First-principles data

At the r2SCAN+rVV10 level, the reaction SiH3Cl(g) → SiH2Cl* + H* (dissociative adsorption; SiH2Cl goes to the Ge atom and H to the Sn atom) at the two atoms of one dimer (bare Ge and bare Sn) on 2×1-reconstructed Ge(001), otherwise H-terminated (cell cross-section 2.56 nm² parallel to the surface) shows a d(Si–Ge) at the TS (bond formed) of 2.66 Å, a d(H–Sn) at the TS (bond formed) of 1.94 Å, a TS bond length of the Si–H bond that is cleaved of 1.70 Å and a lower bound on the magnitude of the imaginary frequency at the transition state of 144 cm^-1.

According to LAK on r2SCAN geometries, a Zn atom (bonded to 4 O; 3.33 Å from the defect) at an O vacancy (charge 0; the missing O was bonded to 1 Ga and 2 Zn; nearest metals Ga at 1.5 Å, Zn at 1.5 Å, Zn at 1.9 Å, Ga at 3.0 Å and Zn at 3.3 Å) in amorphous gallium zinc oxide with an atomic Ga:Zn ratio of 1:2 (remark: such values missed their lab check; a learned potential made the glass) has a C_Q(⁶⁷Zn) of 14.3 MHz.

At the r2SCAN level, a Cu-for-Al substitution in ordered Ga0.875Al0.125As (space group F-43m, no. 216) (ordered alloy) (remark: the spin is unsure) shows a no. of unpaired e⁻ (charge 0) of 2, a no. of unpaired e⁻ (charge -1) of 1, a no. of unpaired e⁻ (charge -2) of 0.0, a Cu site-projected magnetic moment inside the PAW augmentation sphere, defect charge 0 of 0.28 μB and a Cu site-projected magnetic moment inside the PAW augmentation sphere, defect charge -1 of 0.18 μB.

At the LAK on r2SCAN geometries level, an O atom (bonded to 2 In and 3 Zn; 3.03 Å from the defect) at interstitial H (charge -1; as H on metal; nearest metals In at 1.8 Å, Zn at 2.7 Å, In at 2.8 Å, Zn at 2.9 Å and Zn at 2.9 Å) in amorphous indium zinc oxide with an atomic In:Zn ratio of 1:5 (remark: such values missed their lab check; a learned potential made the glass; usually not the lowest form at this charge; includes a lasting rearrangement of the glass) shows a C_Q (e²qQ/h) of ¹⁷O of -1.26 MHz.

According to HSE06 ΔSCF on r2SCAN geometries, a Ga atom (with a share of the trapped electrons; neighbours O at 1.86, 1.95 and 1.98 Å; nearest metal In at 2.62 Å; 1.84 Å from the defect) at an O vacancy holding one H (charge -1; as H on metal; the missing O was bonded to 3 In and 1 Ga; nearest metals Ga at 1.8 Å, In at 2.2 Å, In at 2.4 Å, In at 2.5 Å and Ga at 3.4 Å) in amorphous In-Ga-Zn oxide (In:Ga:Zn = 2:1:2) (remark: not checked against measurements; a learned potential made the glass; it may ionize in a larger cell; metals trap two of the electrons, and in HSE06 such forms are almost never as stable as charge +1; without the cell's charged background, about 0.2 eV higher per unit of positive charge) has a core-electron binding energy shift ΔCEBE of Ga 2p from the Ga mean in the defect-free film of -0.33 eV.

At the r2SCAN level, an O atom (bonded to 4 In; 2.56 Å from the defect) at an O vacancy holding two H (charge +2; as one H on metal and a hydroxyl; the missing O was bonded to 4 In; nearest metals In at 1.9 Å, In at 2.0 Å, In at 2.4 Å, In at 2.6 Å and In at 3.3 Å) in amorphous In-Zn oxide (In:Zn = 2:1) (remark: not checked against measurements; a learned potential made the glass; includes a lasting rearrangement of the glass; without the cell's charged background, about 0.2 eV higher per unit of positive charge; with the core hole its sign may differ) shows an initial-state ΔBE(O 1s) vs. the O mean in the defect-free film of -0.11 eV and an initial-state O 1s core-level binding energy shift relative to the same atom in the defect-free structure of 0.37 eV.

According to HSE06-D3(BJ)//r2SCAN+rVV10, the etch step (*O)3Si(OSi(CH3)3) + H2O(g) → (*O)3Si(OH) + Si(CH3)3(OH)(g) (H2O replacing OSi(CH3)3) on amorphous SiO2 with 2.1 OSiMe3 and 2.1 OH per nm² (at the Si that starts bonded to O at 1.59, O at 1.61, O at 1.65 and O at 1.65 Å, whose 1.59 Å bond breaks, 1.45 nm² cell) (remark: one patch of a glass that a learned potential made; one site of one small amorphous model) has an E_LUMO of the reacted slab (E_vac = 0, any gas product removed) of -1.41 eV.

At the HSE06//r2SCAN+rVV10 level, the removal of one surface atom as GeCl4(g) on Ge(111), with one H on each top Ge atom, after replacing 7.2 H per nm² by Cl (1.25 nm² cell) (remark: not checked against measurements; an upper bound) shows an energy required for removal at the least strongly held site found, any ligands being taken from the surface of 4.47 eV.

At the r2SCAN level, diffusion of the pair of substitutional As and a vacancy on Si sites along the Σ11 (113)[1-10] symmetric tilt grain boundary in fluorite CoSi2 (remark: not checked against measurements) shows a ΔE_seg (reference: same defect in bulk CoSi2, negative = segregation favored) of -1.74 eV.

According to RPBE//rev-vdW-DF2, the reaction CH3CH2CH2* → CH3CHCH2* + H* on Si/Ti-terminated Ti5Si3(0001) (remark: not checked against measurements; the program warned about an electronic state) has a reaction energy relative to isolated adsorbed species, without coadsorbate interactions of -0.56 eV.

According to HSE06, interstitial H near the interface of amorphous Al2O3 on amorphous SiO2 (3.0 Å into the amorphous Al2O3 from interface 1, bonded to 1 O at charge +1, bonded to 2 Al at charge -1) (remark: one site in one model; its depth differs with its charge; this method missed its lab check) has a +1/-1 trap level above the valence band edge of amorphous Al2O3 of 3.77 eV, a (+1/-1) charge transition level below the CBM of amorphous Al2O3 of 1.66 eV, a +1/-1 trap level above the valence band edge of amorphous SiO2 of 4.29 eV and a (+1/-1) charge transition level below the CBM of amorphous SiO2 of 3.18 eV.

According to RPBE ΔSCF on r2SCAN+rVV10 geometries, a Cl atom (bonded to W, and to Ir of the surface; Cl-W 2.78 Å, Cl-surface Ir 2.38 Å) of intact adsorbed WOCl4 on adsorbate-free Ir(111) (at a coverage of 0.98/nm²) (remark: its lab check passed, but had no case like this; partly dissociated, with a bond stretched by over 18%; at best metastable, as a reacted form is lower) has a BE(Cl 2p3/2) relative to the Fermi edge with single-line experimental calibration of 197.79 eV.

At the G0W0@ωB97X-D3(BJ)//ωB97X-D3(BJ) level, gaseous SnMe(CF3) (name: methyl(trifluoromethyl)tin) (remark: not checked against measurements) shows an IE of occupied level 2, numbered from the top with degenerate levels merged of 10.6 eV, an IE of occupied level 3, numbered from the top with degenerate levels merged of 14.4 eV, an IE of occupied level 4, numbered from the top with degenerate levels merged of 14.4 eV, an IE of occupied level 5, numbered from the top with degenerate levels merged of 14.4 eV, an IE of occupied level 6, numbered from the top with degenerate levels merged of 14.8 eV and an IE of occupied level 7, numbered from the top with degenerate levels merged of 15.1 eV.

According to LDA on r2SCAN+rVV10 geometries, a zero-bias MIM junction of FE Hf0.5Zr0.5O2(001) (Pca2_1) with Mo(110) on both sides (8 cation planes thick, ordered alloy, bcc Mo strained to fit the film, abrupt single-domain model, polarization counted from cubic fluorite, with 1/2 O removed for each outermost cation at its top interface, polarized toward the top interface) (remark: not checked against measurements) has an electric field in the film perpendicular to the interfaces (positive in the polarisation direction) of -2.4 MV/cm.

At the optB88-vdW on rev-vdW-DF2 geometries level, an ordered monolayer of the sulfonic acid C10H5F17O3S (R-SO3H → RSO3* + H*, R = 1H,1H,2H,2H-perfluorodecyl, H* on a surface anion) on clean (101) facet of anatase-phase TiO2 (2.58 × 10¹⁴ molecules/cm², 1 per cell) (remark: not checked against measurements) shows a per-molecule reaction energy ΔEr (from the uncoated surface and gaseous reactant, ΔEr < 0 favorable) of -3.08 eV.

At the TASK level, an O vacancy near the interface of Hf0.5Zr0.5O2 on SiO2 on Si(001) (depth 1.0 Å in a-SiO2 from interface 4, the lower face of Si(001), with 2 Si nearest neighbours) (remark: one site in one model; shallow levels aren't counted) shows a charge state stable for all Fermi levels in the Si band gap of 0.00 e.

At the ωB97M-V//ωB97X-D3(BJ) level, gas-phase TeCl(NiPr2) fragmentation yielding TeCl and NiPr2 (remark: not checked against measurements) shows an energy required to break the bond at T = 0 K of 1.96 eV.

At the r2SCAN+rVV10 with HSE06 band edges level, a P-for-Ga substitution in ordered Ga0.5Al0.5Sb (space group P-4m2, no. 115) (ordered alloy, chemical potentials referenced to the elemental phases) (remark: not checked against measurements) shows a midgap formation energy of 2.06 eV and a stable charge state q at midgap EF of 1 e.

At the r2SCAN-D4//ωB97X-D3(BJ) level, the gas-phase dissociative ionization e⁻ + Ru(vtms)(CO)3 → Ru(CO)3 + SiMe3(vinyl)⁺ + 2 e⁻ (vtms: vinyltrimethylsilane) (remark: not checked against measurements) shows a thermochemical threshold at 0 K of 10.54 eV.

At the RPBE + harmonic transition-state theory on rescaled r2SCAN geometries and vibrations level, migration of the C interstitial in NiSi2 (space group Fm-3m, no. 225) (p(CH4) = p(H2) = 1 bar, assuming a dilute solution and no compound formation) (remark: not checked against measurements) shows a log10 P (permeability in atoms/m/s, T = 100 °C) of -35.1, a log10 P (permeability in atoms/m/s, T = 400 °C) of -6.9 and a log10 P (permeability in atoms/m/s, T = 800 °C) of 6.4.

According to r2SCAN, Co substituting for Hf at the I2 intrinsic stacking fault on (0001) in Hf (space group P6_3/mmc, no. 194) (remark: this method missed its lab check; a lower structure may be missing) has a change in fault energy per 1% of sites, estimated for a dilute random solid solution of -11.2 mJ/m².

According to rev-vdW-DF2//r2SCAN+rVV10, the reaction Hf(OiPr)2* + 2 Cl* → Hf vacancy + HfCl2(OiPr)2(g) at a top Hf atom (originally bonded to 4 O and 3 Cl) on chlorinated monoclinic HfO2(-111), with 9.2 Cl per nm² (1.31 nm² cell) (remark: not checked against measurements; includes the strain of a crowded layer; may include a rearrangement of the surface) has a desorption energy (E_des) of the etch product of 1.69 eV.

According to LDA, wurtzite AlN with Mg on 8.33% of the cation sites and Ti on 8.33% of the cation sites ((0001) film at +1% biaxial strain, one quasi-random Al40Mg4Ti4N48 cell, uniform polarization reversal through the layered hexagonal structure) (remark: the same calculation in r2SCAN+rVV10 missed its lab check; real films switch at far lower fields) has a theoretical intrinsic coercivity from the steepest slope of the polarization-reversal path, forward of 22.8 MV/cm and an Ec (intrinsic, max. path slope, backward) of 21.6 MV/cm.

According to PBEsol on rescaled r2SCAN geometries, an additional S atom in a-Ti42Si8N50 (single cell, highest saddle point on the lowest-barrier percolation path, Ti neighbors at 2.15, 2.33 and 2.52 Å, no ZPE correction) (remark: not checked against measurements; for H in metallic glasses such barriers are mostly above the measured ones; a learned potential made the glass) has an Ea,perm (per atom, vs. triplet S2 gas) of 0.14 eV.